Computed values

We ran r2SCAN on La₂Ni₃PdGa₄ (space group P4̄m2) and found that its atomic volume is 17.9 Å3/atom.
When La₅FeRe₃O₁₆ (space group P1̄) is calculated with r²SCAN+U, the stiffness matrix element C24 is 7.4 GPa, the stiffness matrix element C25 is 7.5 GPa, the stiffness matrix element C26 is -16.3 GPa, the stiffness matrix element C34 is 1.5 GPa, the stiffness matrix element C35 is -9.1 GPa and the stiffness matrix element C36 is -16.9 GPa.
We ran r2SCAN on Zr₆Rh₅Cu (space group Immm) and found that its λ_dip (reflectance) is 470 nm and its reflectance at the dip is 34 %.
We ran r2SCAN on the 119Sn Mössbauer spectrum of Mg₄SnGe (space group R3̄m) and found that its δIS (Sn, rel. to CaSnO₃ or SnO₂) is 1.70 mm/s, its quadrupole splitting ΔEQ of Sn is -0.30 mm/s, its electric field gradient Vzz at Sn is 3.58 ×10²¹ V/m² and its EFG asymmetry (Sn) is 0.00.
We ran r²SCAN+rVV10 on Cs₂OsP₂ (space group Ibam) and found that its DOS(EF) is 0.57 per eV per atom.
When SrCl2·6H2O (space group P321) is calculated with HSE06, the calculated Eg^dir is 6.50 eV and the calculated fundamental gap including spin–orbit effects is 6.49 eV.
When GdIrIn (space group P6̄2m) is calculated with r2SCAN, the average partial charge on gadolinium by Bader partitioning is 1.55 e, the average partial charge on iridium by Bader partitioning is -1.74 e and the average partial charge on indium by Bader partitioning is 0.19 e.
We ran r²SCAN+rVV10 on Cs₂CdH₂Br₆ (space group C2/m) and found that its electron effective mass me* along the b direction is 0.32 m_0, its effective mass of electrons at an angle of 12° to the crystallographic c axis is 0.43 m_0 and its me* at 12° from the (100) plane normal is 0.49 m_0.